## TbPtP (F$\bar{4}$3m)
PBEsol+U+SOC results
density of states within about 0.2 eV of the Fermi level: 0.011 states/eV per atom
largest spin moment on one atom: 5.870 μB
largest orbital moment on one atom, in size: 1.069 μB

## Zr$_4$Cu$_4$Si$_3$Ge (Pm), lattice fixed to that of Zr$_4$Ir$_4$Si$_3$Ge
hybrid DFT (HSE06) results
density of states within about 0.4 eV of the Fermi level: 0.338 states/eV per atom

## HfFeRhIn (F-43m), on the lattice of HfFeRhAl
r²SCAN-L results
density of states within about 0.2 eV of the Fermi level: 0.163 states/eV per atom
mean Fermi velocity: 2.933 10⁵ m/s
largest spin moment on one atom: 0.046 μB

## Ba3CaAg4Se2Te2F4 (I4mm), +2.4% biaxial strain in the (001) plane, other dimensions held
r²SCAN0 results
theoretical smallest direct gap: 2.771 eV

## As$_2$O$_2$Te (I4/mmm)
SevenNet-0 (machine-learned potential) results
remark: doubtful: it relaxed to a cell whose proportions differ from the given one's by over 8%
energy of formation: -0.5 eV per atom

## Rh$_3$IrAl$_4$ (P4/mmm), P = 5 GPa
DFT (r2SCAN) results
density of states within about 0.2 eV of the Fermi level: 0.251 states/eV per atom

## Ca$_2$LaInS$_4$ (P2/m), (001)-plane biaxial strain: +2.4%, cell clamped out of plane
DFT (r2SCAN) results
mean distance to the nearest neighbour: 2.919 Å
shortest distance from In to its first shell of neighbours: 3.088 Å
longest distance from In to its first shell of neighbours: 3.152 Å

## CaCu$_2$SiTe$_3$S (Pc)
DFT (r2SCAN) results
onset of strong absorption (10 per μm): 2.127 eV
reflectance at 589 nm: 33.87 %
refractive index at 589 nm: 3.734
extinction coefficient at 589 nm: 0.419
refractive index at 193 nm: 1.889
extinction coefficient at 193 nm: 1.933

## Mg2Hg6S5Se3 (P3m1)
r²SCANh results
theoretical band gap: 0.4 eV

## PdCu (R$\bar{3}$m), P = 9 GPa
DFT (PBEsol) results
reflectance at 589 nm: 67.04 %
refractive index at 589 nm: 2.119
extinction coefficient at 589 nm: 3.998
refractive index at 193 nm: 1.189
extinction coefficient at 193 nm: 1.673

## Ga$_2$Al$_3$AsSb$_4$ (Cm), +2% axial strain in the [010] direction
DFT (PBEsol) results
mean electron mass: 0.05 electron masses

## Pb$_4$Zn$_3$Se$_7$ (R3m), P = 4 GPa
PET-OMAD-S (machine-learned potential) results
volume: 22 Å³ per atom

## CsKTi2O12I2 (C2), +1.6% biaxial strain in the (001) plane
hybrid DFT (HSE06) results
theoretical smallest direct gap: 3.779 eV
energy relative to the unstrained cell: 1.930 meV/atom
mean in-plane stress, positive in tension: 1.154 GPa

## In$_4$SSe$_3$Te$_2$ (R3m), lattice fixed to that of Sb$_4$SSe$_3$Te$_2$
r²SCAN+rVV10 results
density of states within about 0.2 eV of the Fermi level: 0.154 states/eV per atom

## Cu$_4$Zn$_2$SnGeSe$_8$ (C2)
TPSSh results
theoretical smallest direct gap: 0.712 eV

## Pb$_2$Hf$_7$O$_{16}$ (R$\bar{3}$)
DFT (PBEsol) results
mean electron mass: 0.78 electron masses

## SrHg3Ga (I4mm)
r²SCAN+D3(BJ) results
density of states within about 0.2 eV of the Fermi level: 0.425 states/eV per atom

## MgVS2 (C2/m)
hybrid DFT (HSE06) results
volume: 17 Å³ per atom

## Cs$_2$SiS$_3$ (C2/m)
r²SCAN+rVV10 results
theoretical band gap: 3.4 eV

## UCo5Si3 (P4/mmm), +0.75% biaxial strain in the (001) plane
DFT (r2SCAN) results
remark: doubtful: the cell isn't fully relaxed
volume: 13 Å³ per atom

## AgLiIn$_2$Te$_4$ (Fmm2)
DFT (PBEsol) results
energy relative to the I-4 order: 8.045 meV/atom

## Sr$_2$Mg$_2$SiGe (Pmc2$_1$), lattice fixed to that of Ba$_2$Mg$_2$SiGe
DFT (r2SCAN) results
theoretical smallest direct gap: 0.345 eV

## Mo$_4$S$_2$Te$_3$Se$_3$ (Pm)
r²SCAN-L results
remark: doubtful: it includes the strain energy of another functional's geometry
energy of formation: -0.6 eV per atom

## CoPt$_5$ (Amm2)
PET-OMat-S (machine-learned potential) results
energy of formation: 0.0 eV per atom